Simulation summary

* gaseous IrCp(CO)2⁻, doublet, anion of: dicarbonyl(cyclopentadienyl)iridium: ωB97X-D3(BJ) zero-point vibrational energy (ZPVE) 2.667 eV
* gaseous AlH(NCO), name: hydrido(isocyanato)aluminium: ωB97X-D3(BJ) zero-point vibrational energy (ZPVE) 0.519 eV, lowest harmonic vibrational frequency 82 cm-1, harmonic wavenumber of the highest-frequency mode 2360 cm-1
* gaseous Al(NEtMe)2⁻, singlet, anion of: bis(ethylmethylamido)aluminium: ωB97X-D3(BJ) zero-point vibrational energy (ZPVE) 5.984 eV
* gaseous Hf(NH2)(NMe2)⁺, doublet, cation of: amido(dimethylamido)hafnium: ωB97X-D3(BJ) zero-point vibrational energy (ZPVE) 2.915 eV
* gaseous ZnMePh⁻, doublet, anion of: methyl(phenyl)zinc: ωB97X-D3(BJ) (remark: the ion is at best metastable) zero-point vibrational energy (ZPVE) 3.371 eV
* gaseous SnHF⁺, doublet, cation of: fluorohydridotin: ωB97X-D3(BJ) zero-point vibrational energy (ZPVE) 0.159 eV
* gaseous TeO2, name: tellurium dioxide: ωB97X-D3(BJ) zero-point vibrational energy (ZPVE) 0.136 eV
* gaseous As(SiH3)2⁺, singlet, rearranged, cation of: bis(silyl)arsenic: ωB97X-D3(BJ) zero-point vibrational energy (ZPVE) 1.355 eV
* gaseous ZnBr2⁺, doublet, cation of: zinc dibromide: ωB97X-D3(BJ) zero-point vibrational energy (ZPVE) 0.041 eV
* gaseous InF⁻, doublet, anion of: indium monofluoride: ωB97X-D3(BJ) zero-point vibrational energy (ZPVE) 0.026 eV, harmonic vibrational wavenumber 420 cm-1
* gaseous Co(CO)4⁺, triplet, cation of: tetracarbonylcobalt: ωB97X-D3(BJ) (remark: a ground state's spin is unsure) zero-point vibrational energy (ZPVE) 0.832 eV
* gaseous MoOCl4⁻, doublet, anion of: tetrachlorooxomolybdenum: ωB97X-D3(BJ) zero-point vibrational energy (ZPVE) 0.233 eV, lowest harmonic vibrational frequency 41 cm-1, harmonic wavenumber of the highest-frequency mode 1117 cm-1